DFT results

amorphous HfO2 surface with an OH density of 6.7 nm⁻², reaction [C5H7O2]* + HfCpCl3 → Cl* + [C5H7O2]Hf(C5H5)Cl2* (HfCpCl3 = trichloro(cyclopentadienyl)hafnium) at a full inhibitor layer of acetylacetone (enol) (bound by Hacac + OH* → C5H7O2* + H2O; 3.3 per nm²), less one molecule per cell,, 1.19 nm² surface unit cell, gas-phase pressure of 10 Pa by transition-state theory on rev-vdW-DF2//r2SCAN+rVV10 (remark: not checked against measurements; a higher saddle may lie on the way; an unconfirmed saddle; one patch of a glass that a learned potential made; with estimated vibrations) => log10 of the first-order rate constant for reaction of the adsorbed species, in s⁻¹, at 250 °C 2.3
clean TiN(100) surface, reaction [C6H6N]* + TiBr4 → Br* + [C6H6N]TiBr3 at a full inhibitor layer of aniline (bound by aniline → C6H6N* + ½ H2; 4.5 per nm²), 1.78 nm² supercell by r2SCAN+rVV10 => dTS(Ti–N), reacting atoms 3.42 Å, shorter reacting Br-Ti distance at the transition state 2.48 Å, longer active Br-Ti distance in the transition state 3.15 Å
SiO2 (amorphous, dried, strained exposed Si, 1.4 free OH/nm²), bis(ethylcyclopentadienyl)ruthenium adsorbed on a full inhibitor layer of (dimethylamino)trimethylsilane (bound by SiMe3(NMe2) → SiC3H9* + C2H6N*; 0.7 per nm²), 1.45 nm² supercell by rev-vdW-DF2//r2SCAN+rVV10 (remark: not checked against measurements; one patch of a glass that a learned potential made; the slab has a lower form) => molecular adsorption energy (negative if bound) -0.97 eV
clean Ru(0001), reaction CoCp2 → C10H9Co* + H* (by C-H scission; CoCp2 = bis(cyclopentadienyl)cobalt) at a full inhibitor layer of butanethiol (bound by BuSH → C4H9S* + ½ H2; 5.7 per nm²), less one molecule per cell,, 1.57 nm² surface unit cell, gas-phase pressure of 10 Pa by transition-state theory on r2SCAN+rVV10 (remark: not checked against measurements; the inhibitors move aside, over an unknown barrier; with estimated vibrations) => Arrhenius activation energy at 250 °C, relative to the adsorbed state 0.71 eV, log10(A / s⁻¹) for the reaction from the adsorbed state at 250 °C 11.7, log10 of the first-order rate constant for reaction of the adsorbed species, in s⁻¹, at 250 °C 4.9, log10 of the rate constant of the reverse reaction in s⁻¹ at 250 °C 6.0, log10 of the fraction of impinging molecules that react at 250 °C -7.5
clean Cu(111), reaction Ru(EtCp)2 → Ru(EtCp)* + EtCp* (Ru(EtCp)2 = bis(ethylcyclopentadienyl)ruthenium) at a full inhibitor layer of butanoic acid (bound by nPrCOOH → C4H7O2* + ½ H2; 6.1 per nm²), 1.48 nm² surface unit cell, gas-phase pressure of 10 Pa by transition-state theory on optB88-vdW//r2SCAN+rVV10 (remark: not checked against measurements; a surface atom is drawn up, over an unknown barrier; from a constrained structure, not a true saddle; the final products' energy is unknown; the inhibitors move aside, over an unknown barrier; with estimated vibrations) => common logarithm of the net per-site reaction rate in s⁻¹ at 150 °C, competition from other reactions ignored -39.0, common logarithm of the net per-site reaction rate in s⁻¹ at 250 °C, competition from other reactions ignored -31.7, common logarithm of the net per-site reaction rate in s⁻¹ at 350 °C, competition from other reactions ignored -26.6
bare W(110), reaction Hf(NMe2)4 → C8H23HfN4* + H* (by C-H scission; Hf(NMe2)4 = tetrakis(dimethylamido)hafnium) at a full inhibitor layer of benzoic acid (bound by PhCOOH → C7H5O2* + ½ H2; 2.0 per nm²), less one molecule per cell,, 1.48 nm² cell, gas at 10 Pa by transition-state theory on r2SCAN+rVV10 (remark: not checked against measurements; assumes that the H is carried off; with estimated vibrations) => common logarithm of the net per-site reaction rate in s⁻¹ at 150 °C, competition from other reactions ignored 4.1, common logarithm of the net per-site reaction rate in s⁻¹ at 250 °C, competition from other reactions ignored 4.1, common logarithm of the net per-site reaction rate in s⁻¹ at 350 °C, competition from other reactions ignored 4.0